At the evGW0@PBEsol level, tetragonal BaCdAsF (space group P4/nmm, tetragonal) shows a theoretical electronic band gap of 1.63 eV.
According to optB88-vdW, monoclinic C4H3BrN2 (space group P2_1/c, monoclinic) (pressurized to 4 GPa) has a theoretical electronic band gap of 2.69 eV.
According to DFT-LDA, trigonal AuPd2NiSn2 (space group P3m1, trigonal) has a theoretical electronic band gap of 0.00 eV.
According to HSE06 hybrid DFT, Hf2IrPdSi2 (space group P21/m) has a theoretical electronic band gap of 0.00 eV.
According to DFT-LDA, Sn2Cd6S7Se (space group P3m1) has a theoretical electronic band gap of 0.67 eV.
According to HSE06 hybrid DFT, rhombohedral ordered Hg0.4Cd0.6Te (space group R3m, rhombohedral) (+1% (11-20) biaxial strain) has a theoretical electronic band gap of 0.63 eV.
At the mBJ level, Gd2S3-type scandium oxide (space group Pnma, orthorhombic) shows a theoretical electronic band gap of 3.67 eV. Experimentally, Sc2O3 (Ia-3) has a band gap of 5.7 eV.
According to r²SCAN+SOC, tetragonal Rh5MgAl4 (space group P4/mmm, tetragonal) has a theoretical electronic band gap of 0.00 eV.
According to WC, cubic MgAuSb (space group F-43m, cubic) ((001)-plane biaxial strain: +2%, cell clamped out of plane) has a theoretical electronic band gap of 0.00 eV.
At the GGA-PBEsol level, a sheet of InSiTe3 (-1.5% in-plane biaxial strain) shows a theoretical electronic band gap of 0.83 eV.
According to evGW0@PBEsol, orthorhombic LaAuOS (space group Cmme, orthorhombic) has a theoretical electronic band gap of 1.35 eV.
According to HSE06 hybrid DFT, Na2RbAsF6 (space group Fm-3m) has a theoretical electronic band gap of 3.73 eV.